First-principles data

gaseous TaCl5(NCMe), name: (acetonitrile)pentachlorotantalum
functional: ωB97M-V//ωB97X-D3(BJ)
Cl 3p AO contribution to the ionized MO (vertical ionization): 100 %
rms radius of the orbital vacated by ionization without geometry relaxation: 2.5 Å

free-standing (110) slab of tetragonal (P42/nmc) Hf0.5Zr0.5O2 with 6 cation layers, indexed on a 3.6 × 3.6 × 5.2 Å cell, Hf and Zr in alternate planes, with 2 × (O replaced by 2 F) on each face per 26 Å² cell
functional: r²SCAN+rVV10
remark: not checked against measurements; it may have no barrier to the lower form; only metastable
mean QTAIM charge of the cations in cation plane 1 from the surface (top and bottom averaged): 2.77 e
mean QTAIM charge of the cations in cation plane 2 from the surface (top and bottom averaged): 2.68 e
mean QTAIM charge of the cations in cation plane 3 from the surface (top and bottom averaged): 2.68 e

gas-phase dissociation InCl(NMe2)2⁻ → InCl(NMe2) + NMe2⁻
functional: ωB97M-V//ωB97X-D3(BJ)
remark: not checked against measurements
reaction energy for dissociation at 0 K: 3.01 eV

amorphous SiO2 with 4.1 OH per nm², carrying the product of O-H* + Mo(PhEt)2 → O-Mo(PhEt)(PhEt·H)*, reaction Mo(PhEt)(PhEt·H)* + H2 → Mo(PhEt·H)(H2)* + PhEt (with the co-reactant's H-H bond parted), 1.45 nm² cell
functional: HSE06-D3(BJ)//r²SCAN+rVV10
remark: not checked against measurements; a structure isn't fully relaxed; one patch of a glass that a learned potential made; the precursor's own reaction is doubtful; the slab has a lower form
ΔE_rxn (separated reactants → separated products): 2.21 eV

shorted TiC/KNbO3/TiC ferroelectric capacitor (tetragonal P4mm film, all layers (001)-oriented), 16 cation planes thick, ending in NbO2 below and KO above, rock-salt TiC strained to fit the film, abrupt single-domain model, at the top electrode
functional: PBEsol with a finer k-mesh on r²SCAN+rVV10 geometries
remark: the same calculation in r2SCAN+rVV10 missed its lab check; the electrode is strained by up to 8.1%; sensitive to the k-mesh; carriers spilled into the film in r2SCAN+rVV10, so barriers and fields reflect a pinned band edge, not the interface; includes any change in the interface's bonding
change in electron barrier height on polarisation reversal (pointing away from the electrode minus towards it): 0.53 eV

Si–H oxidation in Si(GeH3)2(SiH3)–H (SiGe cluster model) by H2O2(aq), 3 further explicit waters, etchant at 1 mol/L, multistep oxidation
functional: PBE0-D3(BJ)/SMD//B3LYP-D4
remark: this method missed its lab check; in ωB97M-V/SMD it lies below a neighboring minimum, so is no barrier from that side
free energy of activation from the separated reactants to the first transition state at 25 °C (Si–O bond formation with 2 hydrogen transfers): 96.9 kJ/mol

β-LiAl (space group Fd-3m), r2SCAN structure
functional: r²SCAN + Boltzmann transport with a constant relaxation time
remark: this method missed its lab check on Hall coefficients for a constant mean free path; the mean Hall coefficient's sign depends on the scattering that is assumed
ordinary R_H (295 K, B → 0): 34.9 ×10⁻¹⁰ m³/C

bixbyite In2O3 (space group Ia-3), Vac_In–H_i pair, charge -2, C1 symmetry, local vibrational mode: the 2nd highest of 3, a bend or wag of H across its bond to O
functional: DFT-r2SCAN
mode kinetic energy fraction on the defect H: 0.95
mode kinetic energy fraction on O at 0.99 Å from the defect's H: 0.04
angle between ⟨110⟩ and the displacement of the defect H atom: 4 degrees

perovskite (SrTiO3)_8 cell with In occupying 1 and Ta occupying 1 of the Ti positions, lowest arrangement found, stress-free, space group Cm, pseudocubic axes a ≤ b ≤ c
functional: DFT (LDA)
remark: the same calculation in r2SCAN+rVV10 missed its lab check; functionals give different space groups; the cell is polar, so this may be a frozen ferroelectric's response; omits the quantum motion that keeps real SrTiO3 non-polar
ω_soft (E ∥ a): 144 cm-1
soft TO mode frequency for E ∥ b: 32 cm-1
ω_soft (E ∥ c): 32 cm-1
relative weight of the soft mode in the phonon part of the permittivity (E ∥ a): 0.21
soft-mode dielectric strength normalised to the sum over all polar phonons (E ∥ b): 0.58
fraction of the c-axis ionic permittivity due to the soft mode: 0.58

amorphous Si3N4 surface with 4.3 NH2 nm⁻² and 4.3 NH nm⁻², reaction MoO2Br2 → MoO2Br2* (in which the surface's Si-N bond parts), 1.16 nm² cell, gas at 10 Pa
functional: transition-state theory on HSE06-D3(BJ)//r²SCAN+rVV10
remark: r2SCAN+rVV10 missed its lab check on sticking probabilities; its edge-sharing tetrahedra may be unusually reactive; one patch of a glass that a learned potential made; the product can fall back, so it assumes a further step that takes 1 s; the slab has a lower form; with estimated vibrations
log10(r_net / s⁻¹) per site at 150 °C, competing reactions neglected: -1.7
log10(r_net / s⁻¹) per site at 250 °C, competing reactions neglected: 0.1
log10(r_net / s⁻¹) per site at 350 °C, competing reactions neglected: -0.3
log10(r_net / s⁻¹) per site at 450 °C, competing reactions neglected: -2.0

the reaction Al(CH3)2(Cp)* → Al(CH3)2* + (Cp)* on Al/Sc-terminated Al3Sc(111)
functional: harmonic transition-state theory on r²SCAN+rVV10//rev-vdW-DF2
remark: the same calculation in rev-vdW-DF2 missed its lab check on barriers
200 °C forward rate constant, log10(k/s⁻¹): 10.5
300 °C forward rate constant, log10(k/s⁻¹): 10.9
400 °C forward rate constant, log10(k/s⁻¹): 11.2
log10(k_rev/s⁻¹) at 300 °C, per site at unit coverages: 1.8
log10 of the reaction probability per incident gas molecule at 300 °C: 0.0

clean (110) surface of molybdenum, surface Mo atom (bonded to 10 Mo, and to 2 Si of the adsorbate; 0.2 Å above the adsorbate-free surface's top heavy atom) beside the adsorbed product of the step Si2H6 → SiH3* + SiH3*, coverage 0.89 per nm²
functional: r²SCAN on r²SCAN+rVV10 geometries
remark: the product may have lower forms
ground-state QTAIM charge of Mo: 0.18 e
final-state Bader charge of Mo, including the core-hole charge: -0.35 e

InGaZnO4 (space group P2/m), vacancy of Ga next to a vacancy of O, with its cations ordered, in its lowest form at each charge
functional: DD-r²SCAN
remark: not checked against measurements
charge-state -1 relaxation volume, Fermi level pinned to the valence band edge: 3.1 Å3
relaxation volume in charge state -1 with the Fermi level at the conduction band minimum: -0.5 Å3
linear strain dependence of the formation energy under in-plane biaxial tension on (001), defect charge -1, Fermi level pinned at the valence band edge: -180 meV/%
first derivative of the defect formation energy with respect to tensile strain, [100] uniaxial stress, q = -1, Fermi level pinned at the top of the valence band: -42 meV/%

O-covered Cu(111) at a coverage of 1.5 O atoms/nm², starting from the clean surface, reaction 1/2 O2(g) → O(surface), 0.66 nm² cell
functional: rev-vdW-DF2//r²SCAN+rVV10
remark: r2SCAN+rVV10 missed its lab check
integral reaction energy at this coverage, averaged from zero coverage: -1.65 eV

hexagonal La2O3 (space group P-3m1), Ar migration by the interstitial mechanism, path: the lowest for long-range travel within one plane, charge 0
functional: DFT-r2SCAN
remark: not checked against measurements
barrier height for migration: 0.90 eV

dissociative electron capture by NiI(NH2) in the gas phase giving NiI + NH2⁻
functional: B2GP-PLYP-D3(BJ)//ωB97X-D3(BJ)
remark: not checked against measurements
thermochemical reaction threshold ΔE(0 K): 1.68 eV

otherwise H-saturated Si(001)(2×1) containing rebonded SB steps, reaction GeH3* + H* → GeH2* + H2(g) (elimination from an adsorbed fragment; the group's H leaves with the other site's H, and its Ge atom bonds to that site) at two neighbouring rebonded atoms at a step's foot (Si-GeH3 and Si-H), 4.73 nm² cell
functional: HSE06-D3(BJ)//r²SCAN+rVV10 with a ωB97M-V cluster correction
remark: not checked against measurements
forward reaction barrier, E_a,fwd: 3.04 eV
reverse activation barrier measured from the adsorbed final state: 1.89 eV

gas-phase dissociation BH2(vinyl) → BH2 + C2H3
functional: PBE0-D3(BJ)//ωB97X-D3(BJ)
remark: not checked against measurements
D_0: 4.91 eV

a-InGaZnO (In:Ga:Zn = 3:1:2), Zn atom (neighbours O at 1.91, 1.94, 2.00 and 2.04 Å; nearest metal In at 3.05 Å; 4.03 Å from the defect) at interstitial H (charge 0; as H on metal; nearest metals Zn at 1.9 Å, In at 2.1 Å, In at 2.4 Å, Zn at 2.8 Å and In at 3.3 Å)
functional: HSE06 on r²SCAN geometries
remark: a learned potential made the glass; the structure isn't a minimum in HSE06; this form is never the stable one in HSE06
s-projected atomic spin population (PAW sphere): -0.001 electrons
atomic p spin population (PAW sphere): 0.003 electrons
d component of the site-projected spin magnetisation (PAW sphere): 0.007 electrons

CH3C(CH2)CH3* on Si-terminated Mo3Si(110)
functional: rev-vdW-DF2
remark: this method missed its lab check on binding energies
ΔG_ads (harmonic approximation, 200 °C, 10 Pa): 0.61 eV
ΔG_ads (harmonic approximation, 300 °C, 10 Pa): 0.85 eV
ΔG_ads (harmonic approximation, 400 °C, 10 Pa): 1.08 eV

amorphous In-Ga-O with In:Ga = 2:1, O atom (bonded to 2 In and 2 Ga at 1.83 to 2.62 Å), defect-free, quenched sample 1
functional: DFT-r2SCAN
remark: such values missed their lab check; a learned potential made the glass
nuclear quadrupole coupling constant C_Q of ¹⁷O: 4.22 MHz
η (EFG): 0.46

hydrogenated amorphous Si network (H12Si108) in which 10% of the atoms are H, one Ar atom, at one cell's bottleneck, in a ring of 11 Si atoms, centred 1.8 Å from the nearest atom of the undisturbed glass, closest contact Ar to H 2.40 Å
functional: r²SCAN on r²SCAN+rVV10 geometries
remark: not checked against measurements; a learned potential made the glass; bonds of the glass change
permeation energy barrier ΔE_perm (top of the easiest pathway through the glass, with the free gas as zero): 4.42 eV
E_a for diffusion (highest transition state on the easiest route through the glass vs. the most stable site): 4.42 eV

gaseous TiH2F, name: fluorodihydridotitanium
functional: ωB97M-V//ωB97X-D3(BJ)
remark: not checked against measurements
VDE of the anion: 1.44 eV

wz-ZnO with a cation-site Cd concentration of 25%, (0001) film at -1% biaxial strain, one quasi-random Zn36Cd12O48 cell
functional: DFT-r2SCAN
remark: the same calculation in r2SCAN+rVV10 missed its lab check
optical dielectric constant normal to the c-axis: 4.95
ε∞ (E ∥ c): 5.03